Sr3Ir3Ga8 (No. 71) was studied in r2SCAN, where its ε2^inter(3 eV) equals 12 and its ε2^inter(5 eV) equals 6.9.
LaFe2Ge2 (No. 139) was studied in r2SCAN, where its ε2^inter(0.5 eV) equals 26, its ε2^inter(0.75 eV) equals 27, its ε2^inter(1 eV) equals 29, its ε2^inter(1.25 eV) equals 27, its ε2^inter(1.5 eV) equals 21 and its ε2^inter(2 eV) equals 15.
Pt6CuGa2 (No. 136) was studied in r2SCAN, where its ε2^inter(0.5 eV) equals 91, its ε2^inter(0.75 eV) equals 55, its ε2^inter(1 eV) equals 45, its ε2^inter(1.25 eV) equals 39, its ε2^inter(1.5 eV) equals 31 and its ε2^inter(2 eV) equals 20.
Within r2SCAN, HfPt4Zn2Ga (P4/mmm) is found to have an ε2^inter(0.5 eV) of 24, an ε2^inter(0.75 eV) of 22, an ε2^inter(1 eV) of 26, an ε2^inter(1.25 eV) of 18, an ε2^inter(1.5 eV) of 17 and an ε2^inter(2 eV) of 17.
Within r2SCAN, Pd4Pt4Cu (No. 139) is found to have an ε2^inter(0.5 eV) of 138, an ε2^inter(0.75 eV) of 81, an ε2^inter(1 eV) of 51, an ε2^inter(1.25 eV) of 39, an ε2^inter(1.5 eV) of 31 and an ε2^inter(2 eV) of 21.
Ni8AlAs2 (No. 71) was studied in r2SCAN, where its ε2^inter(0.5 eV) equals 71, its ε2^inter(0.75 eV) equals 68, its ε2^inter(1 eV) equals 50, its ε2^inter(1.25 eV) equals 35, its ε2^inter(1.5 eV) equals 29 and its ε2^inter(2 eV) equals 17.
Within r2SCAN+rVV10, Tl2Cu2GeTe4 (Fmm2) is found to have an ε2^inter(0.5 eV) of 2.4, an ε2^inter(0.75 eV) of 5.9, an ε2^inter(1 eV) of 8.5, an ε2^inter(1.25 eV) of 12, an ε2^inter(1.5 eV) of 12 and an ε2^inter(2 eV) of 13.
Within r2SCAN, La2Mg2Zn15 (No. 166) is found to have an ε2^inter(0.5 eV) of 84, an ε2^inter(0.75 eV) of 60, an ε2^inter(1 eV) of 56, an ε2^inter(1.25 eV) of 48, an ε2^inter(1.5 eV) of 39 and an ε2^inter(2 eV) of 35.